Calculated properties

formula; case; method; remark; result
Zn-Ge co-doped wurtzite GaN with 8.33% Zn and 8.33% Ge on the cation sites; zero external stress, random alloy modelled by one Ga₄₀Zn₄Ge₄N₄₈ SQS; r²SCAN+rVV10; -; "volume per cation site 22.67 Å3; c/a lattice parameter ratio 1.630; mean wurtzite internal parameter u 0.3768"
Be,O-codoped wurtzite GaN with 4.17% of the cation sites occupied by Be and 4.17% of the anion sites by O; zero stress, single Ga₄₆Be₂N₄₆O₂ SQS, homogeneous polarization switching via the nonpolar h-BN-like phase; r²SCAN+rVV10; -; "volume per cation at the transition state 22.05 Å3; (c/a)_TS 1.446; computed energy band gap (at the transition state) 1.9 eV"
polar orthorhombic (Pca21) Hf0.5Zr0.5O2 with Ga on 12.5% of the cation sites and Ta on 12.5% of the cation sites; stress-free, one quasi-random Hf12Zr12Ga4Ta4O64 cell, uniform polarization reversal with oxygen crossing the cation planes, through Pbcm; r²SCAN+rVV10; -; "volume per cation at the transition state 31.91 Å3; computed energy band gap (at the transition state) 4.0 eV"
zinc blende Al₀.₈₃Sc₀.₁₇N doped with 4.17% In on the cation sites; zero external stress, random alloy modelled by one Al₃₈Sc₈In₂N₄₈ SQS; r²SCAN+rVV10; -; volume per cation site 22.37 Å3
La/F co-substituted polar orthorhombic Hf₀.₅Zr₀.₅O₂, La at 6.25% of the cation sublattice and F at 3.12% of the anion sublattice; fully relaxed, one Hf₁₅Zr₁₅La₂O₆₂F₂ SQS, lowest unconstrained polarization switching pathway found for 32 f.u.; r²SCAN+rVV10; the saddle is unconfirmed; "volume per cation at the transition state 34.38 Å3; computed energy band gap (at the transition state) 4.7 eV"
vacancy-compensated Ba-doped Pca2₁ HfO₂, Ba on 3.12% of cation sites and vacancies on 1.56% of O sites; biaxially strained (-2%) (001) film, single Hf₃₁BaO₆₃ SQS, coherent polarization reversal, O-crossing path through Pbcm (cation planes traversed); r²SCAN+rVV10; -; "volume per cation at the transition state 32.38 Å3; computed energy band gap (at the transition state) 4.1 eV"
V-substituted orthorhombic Pca2_1 HfO₂ (V on 12.5% of cation sites) compensated by vacancies on 3.12% of cation sites; zero stress, one Hf₂₇V₄O₆₄ SQS supercell, coherent switching, oxygen moving across the cation planes, Pbcm pathway; r²SCAN+rVV10; -; "volume per cation at the transition state 31.88 Å3; computed energy band gap (at the transition state) 1.8 eV"
vacancy-compensated Ga-doped Pca2₁ Hf₀.₅Zr₀.₅O₂, Ga on 6.25% of cation sites and vacancies on 1.56% of O sites; biaxially strained (+1%) (001) film, single Hf₁₅Zr₁₅Ga₂O₆₃ SQS, coherent polarization reversal, O-crossing path through Pbcm (cation planes traversed); r²SCAN+rVV10; -; "volume per cation at the transition state 32.95 Å3; computed energy band gap (at the transition state) 3.7 eV"
layered hexagonal (held flat) AlN with Lu on 8.33% of the cation sites; clamped to the wurtzite phase's (0001) plane at 0% biaxial strain, one quasi-random Al44Lu4N48 cell; r²SCAN+rVV10; -; "volume per cation site 19.31 Å3; c/a lattice parameter ratio 1.418; in-plane film stress, averaged over the two in-plane directions (tensile > 0) -31.8 GPa"
wurtzite ZnO with Si on 4.17% of the cation sites and compensating vacancies on 4.17% of the cation sites; stress-free, one quasi-random Zn44Si2O48 cell; r²SCAN+rVV10; -; "volume per cation site 23.16 Å3; c/a lattice parameter ratio 1.611; mean wurtzite internal parameter u 0.3804"
Al₀.₆₇Sc₀.₃₃N in the sodium chloride structure with Ca occupying 6.25% of the cation positions and 2.08% of the N positions left vacant to balance the charge; zero external stress, random alloy modelled by one Al₂₉Sc₁₆Ca₃N₄₇ SQS; r²SCAN+rVV10; -; volume per cation site 19.49 Å3
wurtzite AlN with Y on 41.7% of the cation sites; stress-free, one quasi-random Al28Y20N48 cell, uniform polarization reversal through the layered hexagonal structure; r²SCAN+rVV10; -; "volume per cation at the transition state 25.74 Å3; (c/a)_TS 1.286; computed energy band gap (at the transition state) 1.7 eV"